Simulation summary

Compound & Symmetry & Functional & Result \\
\hline
orthorhombic Bi1 Rh1 S1 Se2 & Pnma & HSE & calculated least direct gap 1.59 eV \\
tetragonal Be2 Co4 Si5 Ti4 & I4/mmm & r²SCAN & net moment 0.0 μB/atom \\